DFT results

Q: What does r2SCAN meta-GGA give for MgVO3 (Cmcm)?
A: The crystal density is 2.95 g/cm³, the decomposition energy (negative if stable) is -1 meV per atom and the cohesive energy E_c is 5.80 eV atom⁻¹.

Q: What does r2SCAN+rVV10 give for K2CuTaSe4(011) surface (Fddd)?
A: The surface energy γ is 0.23 J m⁻².